We ran r2SCAN meta-GGA on an O atom (of a hydroxyl; neighbours Ga at 2.02 Å (which has 3 O), Zn at 2.03 Å (5 O), Ga at 2.12 Å (5 O); H at 0.997 Å; 1.0 Å from the defect) at interstitial H (charge -1; as a hydroxyl; nearest metals Ga at 2.5 Å, Zn at 2.5 Å, Zn at 2.6 Å, Ga at 2.7 Å and In at 2.9 Å) in amorphous In-Ga-Zn-O (In:Ga:Zn = 1:3:2) (remark: not checked against measurements; a learned potential made the glass; metals trap two of the electrons, and in HSE06 such forms are almost never as stable as charge +1; includes a lasting rearrangement of the glass; without the cell's charged background, about 0.2 eV higher per unit of positive charge; with the core hole its sign may differ) and found that its O 1s XPS binding energy shift (initial-state approximation) referenced to the mean of all O sites in the defect-free film is 0.09 eV and its initial-state O 1s core-level binding energy shift relative to the same atom in the defect-free structure is 0.07 eV.
We ran TASK on N vacancy near the amorphous Al2O3/amorphous Si3N4 interface (interface 2, depth 5.2 Å into a-Si3N4, 3 silicon neighbors) (remark: one site in one model; a metastable level in HSE06; the same calculation in HSE06 missed its lab check) and found that its Et − Ev (+1/0), a-Si3N4 is 2.28 eV, its Et − Ev (0/-1), a-Si3N4 is 1.58 eV and its Et − Ev (-1/-2), a-Si3N4 is 2.86 eV.
When an F atom (in C5H2F6O2; bonded to C; F-C 1.33 Å; one of 3 alike) of reacted hexafluoroacetylacetone (enol) (inserted into a surface Si-Si bond) on Si(100)-(2×1), with one F on each dimer atom (coverage 0.85 per nm²) is calculated with r2SCAN ΔSCF on r2SCAN+rVV10 geometries (remark: not checked against measurements; other products may be lower), the F 1s binding energy shift with respect to F bonded to C in Hhfac vapor, average of 3 like atoms is -0.81 eV, the initial-state part of the F 1s shift (relative to F bonded to C in gaseous Hhfac, a mean over 3 such atoms) is 0.60 eV and the final-state (screening) part of the F 1s shift (relative to F bonded to C in gaseous Hhfac, a mean over 3 such atoms) is -1.41 eV.
When the reaction OH* → H* + O* on Ir(211) precovered with 9.1 O per nm² (1.09 nm² cell) is calculated with harmonic transition-state theory on RPBE//rev-vdW-DF2 (remark: the layer rearranges into a lower form than its reference; the layer rearranges into a higher form than its reference, and a lower one may exist; the layer has a lower arrangement that the search missed; the search may have missed a lower arrangement of the layer), the log10(k_rev/s⁻¹) at 300 °C, per site at unit coverages is 8.4.